Simulation summary

compound; symmetry; theory; remark; net magnetic moment μ [μB per atom]
RbPd₄As₂; Cmmm; r2SCAN; -; 0.00
ordered Sr₀.₇₅Ca₀.₂₅HfO₃; Pm; r2SCAN+rVV10; -; 0.00
PdCu₂Se; Cmcm; r2SCAN; -; 0.00
CaCuO₂; P4/mmm; r2SCAN+U; -; 0.00
HgBeS₂; I4̄2d; r2SCAN+rVV10; -; 0.00
YCoGe; Pnma; r2SCAN; -; 0.00
KAg₂SbS₄; I4̄2m; HSE06+D3; -; 0.00
HfRh₃B; Pm3̄m; PBEsol; -; 0.00
ZnSc₂O₄; Fd3̄m; r2SCAN+rVV10; -; 0.00
Ta₂GaN; P6₃/mmc; r2SCAN; -; 0.00
potassium chromium trifluoride; C2/m; r2SCAN+U; -; 0.00
Sc₂CF₂; P3̄m1; r2SCAN+rVV10; -; 0.00
Ag₂CuTaTe₄; P4̄2m; r2SCAN+rVV10; -; 0.00
TaTeS; P2₁/m; r2SCAN+D4; -; 0.00
barium cadmium tantalate; P3̄m1; HSE06; -; 0.00
Fe₄Ni₁₅Sn; P4/mmm; r2SCAN; the magnetic order is undecided; 1.11
V₁₅CoC₈; Cm; r2SCAN; the magnetic order is undecided; 0.05
Cu3Au-type Pd₃Sn; -; PBEsol; -; 0.00
Ca₃MgPt₈; R3̄m; r2SCAN; -; 0.00
orthorhombic indium tungstate; -; PBEsol; -; 0.00
CaPtCuZn4; Cmmm; r2SCAN; -; 0.00
NaNb₁₅N₁₆; Fmm2; r2SCAN; -; 0.00
ordered Mg₀.₂Hg₀.₈Te; I4̄m2; r2SCAN+rVV10; -; 0.00
zirconium diantimonide; I4/mcm; r2SCAN; -; 0.00
Na₅PS₄F₂; Amm2; r2SCAN+rVV10; -; 0.00
Ca₂Rh₃As₃; Immm; r2SCAN; -; 0.00
Cu₃SiO₄; I4̄2m; r2SCAN+U+rVV10; -; 0.00
Ni₂Mn₃O₈; C2/m; r2SCAN+U+rVV10; -; 0.38
KSbClF₃; Pbca; PBE0; -; 0.00
Sr₆BiFe(BO₃)₆; R3̄; r2SCAN; the magnetic order is undecided; 0.16
In₃AsTe₃; Cm; HSEsol; -; 0.00
Ba₇Al₄Ge₉; Fmm2; r2SCAN+rVV10; -; 0.00